Calculated properties

Calculations on Cd2Zn3Te5 [I-4m2] (+2.4% shear strain between [100] and [001]) with DFT-r2SCAN (remark: without LO-TO splitting) yield a highest optical phonon frequency at Γ of 189 cm⁻¹. Calculations on CsRhTe$_2$ [R-3m] with DFT-PBEsol yield a Debye temperature derived from elastic moduli of 202.2 K.